| Formula | Space group | Case | experimental value | Theory | Result |
|---|---|---|---|---|---|
| hafnium niobium tungsten carbide Hf2NbWC4 | P-1 | substitutional Mo impurity at the Nb site (Mo_Nb), 1 out of 4 | - | r²SCAN | lattice parameter a 3.183 Å; unit cell dimension b 5.507 Å; cell length c 5.546 Å; mean distance between the dopant and its 6 nearest neighbours 2.246 Å; change in average atomic volume -0.469 % |
| CoPS | P21/c | (001) surface plane, 13.3 Å thick film | bulk CoPS (pyrite-type derivative, tetragonal): band gap = 0.4 eV (298 K) | r2SCAN+rVV10 | calculated bandgap 0.2 eV |